{"formula": "Ba2PdAs2(2 0 -1) surface", "sg": "C2/m, #12", "case": "As termination above Ba", "xc": "r2SCAN+rVV10", "work function Φ [eV]": 3.03}
{"formula": "BaHfN2", "sg": "P4/nmm", "case": "La on Ba's site", "xc": "r2SCAN with HSE06 band edges", "donor level (+/0) above E_v [eV]": 2.28, "donor level (+/0) below E_c [eV]": 0.01}
{"formula": "TaW", "sg": "Pm-3m", "case": "(100) surface, ending in Ta over W", "xc": "r2SCAN", "work function Φ [eV]": 4.01}
{"formula": "Na3GeTe3(0 1 0) surface", "sg": "P21/c, #14", "case": "Na termination above Te and Na, from the bulk band edges", "xc": "HSE06", "electron affinity χ [eV]": 2.69}
{"formula": "YPdSn", "sg": "Pnma, #62", "case": "Vac_Pd^{0}, Pd-rich regime", "xc": "r2SCAN", "formation energy before relaxation [eV]": 2.18, "change in net magnetic moment [Bohr magnetons]": 0.0}
{"formula": "chalcopyrite-type zinc germanium diphosphide", "case": "Ge_Zn", "xc": "DD-RSH-CAM", "double donor level (2+/+) above E_v [eV]": 1.20, "double donor level (2+/+) below E_c [eV]": 0.70, "donor level (+/0) above E_v [eV]": 1.45, "donor level (+/0) below E_c [eV]": 0.45}
{"formula": "Ti1.5Zr1.5Si", "sg": "P42/n, #86", "case": "random solid solution", "xc": "r2SCAN", "ΔE_f [eV atom⁻¹]": -0.51}
{"formula": "Zn3Se2S", "sg": "Cc, #9", "case": "H_i, at the chemical potential limit most favorable to the defect", "xc": "r2SCAN with HSE06 band edges", "formation energy (charge +1, Fermi level at VBM) [eV]": 0.69, "formation energy (charge -1, Fermi level at VBM) [eV]": 4.17}
{"formula": "monoclinic gallium sesquioxide", "xc": "r2SCAN", "minimum Ga–O interatomic distance [angstrom]": 1.83}
{"formula": "trizirconium tetranitride", "sg": "Pnma, #62", "case": "Nb_Zr, on the 4c site with fractional coordinates (0.07, 0.25, 0.12)", "xc": "r2SCAN with HSE06 band edges", "remark": "further charges may be stable", "number of unpaired spins in charge state +1": 0.00, "number of unpaired spins in charge state 0": 1}
{"formula": "BaHI3O9", "sg": "P21/c, #14", "case": "Vac_H", "xc": "HSE06", "remark": "further charges may be stable", "donor level (+/0) above E_v [eV]": 0.87, "donor level (+/0) below E_c [eV]": 3.87, "acceptor level (0/−) above E_v [eV]": 0.87, "acceptor level (0/−) below E_c [eV]": 3.87}
{"formula": "NaTa3O8", "sg": "Ibam", "case": "Ta on Na's site", "xc": "r2SCAN with HSE06 band edges", "remark": "further charges may be stable", "transition level (4+/3+) above E_v [eV]": 3.50, "transition level (4+/3+) below E_c [eV]": 0.73}
{"formula": "Ba2YAlSe5", "sg": "P-1, #2", "case": "N_Se, Wyckoff 2i, x = 0.21, y = 0.41, z = 0.93, growth conditions giving the defect its lowest formation energy", "xc": "r2SCAN+rVV10 with HSE06 band edges", "remark": "further charges may be stable", "defect formation energy E^f for a mid-gap Fermi level [eV]": 2.92}
{"formula": "Sr6ScAl(BO3)6", "sg": "R-3, #148", "case": "Mg_Al", "xc": "HSE06", "remark": "further charges may be stable", "acceptor level (0/−) above E_v [eV]": 0.64, "acceptor level (0/−) below E_c [eV]": 6.26}
{"formula": "YIn3S6", "sg": "P21/m, #11", "case": "H_i, at the chemical potential limit most favorable to the defect", "xc": "r2SCAN with HSE06 band edges", "formation energy (charge +1, Fermi level at VBM) [eV]": -0.28, "formation energy (charge 0, Fermi level at VBM) [eV]": 1.69, "formation energy (charge -1, Fermi level at VBM) [eV]": 4.21}
{"formula": "strontium lutetium oxide(1 0 0) surface", "sg": "Pnma, #62", "case": "half a layer of Sr termination above O, from the bulk band edges", "xc": "HSE06", "electron affinity χ [eV]": -1.16}
{"formula": "Sn3(PO4)F3(11-20) surface", "sg": "R3, #146", "case": "Sn termination above F and, on the other side, F termination above Sn", "xc": "r2SCAN", "mean surface energy γ [J m-2]": 0.18, "directionally averaged mean tensile surface stress f [N/m]": -0.1}
{"formula": "Ba3CaSb2O9(0 1 0) surface", "sg": "C2/c, #15", "case": "Ba2O2 (out of Ba2Sb2O2) termination above 2 O, 2 Sb (out of Ba2Sb2O2) and 4 O", "xc": "r2SCAN", "γ_surf [J m-2]": 1.16}
{"formula": "Bi2Se2S", "sg": "R3m, #160", "case": "vanadium substitutional on Bi, Wyckoff 3a (0, 0, 0.2), at the chemical potential limit that most favors the defect", "xc": "r2SCAN+rVV10 with HSE06 band edges", "defect formation energy E^f for a mid-gap Fermi level [eV]": 0.94}
{"formula": "SrAu2Te2", "sg": "P-3m1, #164", "xc": "r2SCAN+rVV10", "layer exfoliation energy [meV/Å^2]": 21.2, "layer exfoliation energy (ΔE_exf) [meV atom⁻¹]": 80, "exfoliation energy relative to a lower-energy bulk stacking [meV/Å^2]": 24.9, "single-layer work function Φ [eV]": 4.71, "vertical distance between the top and bottom atoms of a layer [angstrom]": 4.56}
{"formula": "HfZrO4", "sg": "Pc", "case": "Mg on Hf's site next to Mg on Hf's site, an ordered alloy", "xc": "HSE06", "remark": "the host may rearrange around Mg_Hf–Mg_Hf(-2); Mg_Hf–Mg_Hf(-4) can rearrange into a lower defect; Mg_Hf–Mg_Hf(-4) may not be converged", "transition level (2−/4−) above E_v [eV]": 1.99, "transition level (2−/4−) below E_c [eV]": 3.59}
{"formula": "titanium diantimonide", "sg": "I4/mcm, #140", "case": "dilute Ca impurity", "xc": "r2SCAN", "remark": "it replaces Ti", "solution energy referenced to the solute chemical potential at saturation [eV]": 1.56, "volume difference relative to the pure host [Å³ per solute atom]": 19.3}
{"formula": "BiSnBS4", "sg": "P21", "case": "Bi vacancy, in the growth that favours it most", "xc": "r2SCAN+rVV10 with HSE06 band edges", "remark": "further charges may be stable", "formation energy (charge +1, Fermi level at VBM) [eV]": 1.29, "formation energy (charge -1, Fermi level at VBM) [eV]": 2.60, "formation energy (charge -3, Fermi level at VBM) [eV]": 4.46}
{"formula": "Zn5TeSe4", "sg": "I-4m2", "case": "(001) surface, ending in half a plane of Zn over Se, Zn, Se, Zn, Se, Zn and Se, from the bulk band edges", "xc": "HSE06", "electron affinity χ [eV]": 3.58}
{"formula": "SrCuP2O7", "sg": "P21/c, #14", "case": "Vac_P^{0}, Wyckoff position 4e at (0.33, 0.19, 0.01), P-rich limit", "xc": "r2SCAN", "formation energy [eV]": 11.53}
{"formula": "silver sesquioxide", "sg": "Fdd2, #43", "case": "F_O, site at 0 0 0.09, multiplicity 8, Wyckoff letter a", "xc": "r2SCAN with HSE06 band edges", "remark": "further charges may be stable", "donor level (+/0) above E_v [eV]": 1.47, "donor level (+/0) below E_c [eV]": 0.28}
{"formula": "SrAu2Si2", "sg": "I4/mmm", "case": "(001) surface, ending in half a plane of Sr over Si", "xc": "r2SCAN", "change in distance of the outermost Sr atoms from the slab midplane on relaxation [angstrom]": -0.25}
{"formula": "monoclinic InAlTe3", "sg": "Cc, no. 9", "case": "Dy at the In position", "xc": "r2SCAN+rVV10 with HSE06 band edges", "remark": "4f levels left out", "transition level (0/2−) above E_v [eV]": 1.36, "transition level (0/2−) below E_c [eV]": 0.24}
{"formula": "GaRuO4(1 0 -1) surface", "sg": "P21/c, #14", "case": "2 O termination above GaRu, from the bulk band edges", "xc": "r2SCAN", "ionisation energy [eV]": 7.33}
{"formula": "Sr4Zn3F14(11-20) surface", "sg": "P-62m, #189", "case": "2 F termination above 2 F and Sr4F2, from the bulk band edges", "xc": "r2SCAN", "ionisation energy [eV]": 7.59}
{"formula": "ytterbium orthochromite(0 1 0) surface", "sg": "Pnma, #62", "case": "YbO termination above O, from the bulk band edges", "xc": "r2SCAN", "electron affinity χ [eV]": 2.74}
{"formula": "beta-Sr2SiO4", "sg": "P21/c", "case": "P on Si's site", "xc": "r2SCAN with HSE06 band edges", "remark": "further charges may be stable", "transition level (+/−) above E_v [eV]": 5.14, "transition level (+/−) below E_c [eV]": 1.20}